Calculated properties

At the ωB97X-D3(BJ) level, gaseous Si(vinyl)F3⁻ (doublet, anion of: trifluoro(vinyl)silane) (remark: the ion is at best metastable) shows a r(Si-C) (center to ligand) of 1.751 Å, a r(Si-F) (center to ligand) of 1.626 Å, a C-Si-F bond angle (min.) of 113 °, a maximum C-Si-F angle of 119 °, a smallest fluorine–silicon–fluorine angle of 98 ° and a maximum F-Si-F angle of 103 °.
At the PBEsol + Landauer transport level, Co at the Σ7(321)[$\bar{1}$11] symmetric tilt GB in fcc Rh (solute in place of Rh, solute density per area 1.23 nm⁻²) (remark: the same calculation in r2SCAN missed its lab check on pure metals' clean boundaries; what a magnetic solute adds depends strongly on the functional; may not be converged) shows a change in specific resistance relative to the clean grain boundary of -0.002 fΩ m², an area-normalized resistance of 0.505 fΩ m², an average probability of electron reflection of 53.7 % and a Landauer conductance per unit cross-sectional area of 1.063 ×10¹⁵ S/m².
According to r2SCAN+rVV10//rev-vdW-DF2, cyclo[CH2CH2CH2CHCHCH] adsorbed on Al-terminated Al3Ti(110) (remark: the same calculation in rev-vdW-DF2 missed its lab check) has an E$_{form}$ using CH$_{4}$ gas and H$_{2}$ gas as references of 5.69 eV.
At the r2SCAN+rVV10 level, a stack of α-In2Se3-type Ga2Se3 (fourfold side up), α-In2Se3-type Ga2Se3 (fourfold side down) and α-In2Se3-type Ga2Se3 (fourfold side down) (bottom to top) in AcBbA BcCaB CaAbC stacking (anion positions in capital letters, lowest atomic plane first) (remark: not checked against measurements; rough, as the gap is nearly or fully closed) shows a valence band maximum at 0.32 of the way from Γ to M relative to the upper vacuum level of -6.369 eV, a fraction of the VBM state localized on layer 1 from the bottom of 0.00 %, a fraction of the VBM state localized on layer 2 from the bottom of 0.00 %, a fraction of the VBM state localized on layer 3 from the bottom of 100 %, a CBM energy at the Γ point referenced to the top-surface vacuum level of -6.255 eV and a contribution of layer 1 from the bottom to the conduction band minimum of 49 %.
According to r2SCAN+rVV10, Zn on Sb's site in orthorhombic Sb2Se3 in Pnma (on the 4c site with 6 Se neighbours at a mean 2.95 Å) has a Bader charge of the Zn atom in charge state +1 of 0.80 e and a Bader charge of the Zn atom in charge state -1 of 0.82 e.
At the HSE06-D3(BJ)//r2SCAN+rVV10 level, the reaction Br* + H* → HBr(g) (recombinative desorption) at neighbouring atoms of two dimers in one row (Si-Br and Ge-H) on otherwise H-terminated Si(001)-(2×1) (2.36 nm² surface cell) (remark: r2SCAN+rVV10 missed its lab check on barriers; no saddle was found) shows an energy barrier of 3.00 eV.
According to rev-vdW-DF2, the SiCl$_{2}$I$_{2}$–TiSi$_{2}$(131) adsorption system (Strukturbericht C54 substrate, Si/Ti termination, Miller indices in the a < b < c setting) (remark: an adsorbate has partly split; some starts fell apart, so it may be short-lived) has a shortest Cl–Ti bond length between adsorbate and surface of 2.44 Å, a shortest Si–Ti bond length between adsorbate and surface of 2.70 Å, a shortest bond from adsorbate Si to surface Si of 2.91 Å, a shortest I–Ti bond length between adsorbate and surface of 2.73 Å, a shortest I–Si bond length between adsorbate and surface of 2.84 Å and a max. Cl-Si bond length (adsorbate) of 2.37 Å.
At the HSE06 hybrid DFT level, a F–F defect pair (F$_{O}$–F$_{i}$) in InGaZnO$_{4}$ in P2/m, No. 10 (Ga and Zn ordered in rows, charge +2, spin 1, on the O site with 2 Ga and 2 Zn at a mean 1.99 Å, about C1 symmetry, nucleus: F with 1 Ga at 1.89 Å and 2 Zn at 2.00 to 2.03 Å, part of the defect, 4.51 Å from the atom with the most spin) (remark: the defect's images may have set the spin's place; in a test radical the isotropic part was over 25% off the all-electron value) shows an isotropic ¹⁹F hyperfine coupling constant of 13.1 MHz and a ¹⁹F axial hyperfine parameter (A∥ − a$_{iso}$)/2 of 17.3 MHz.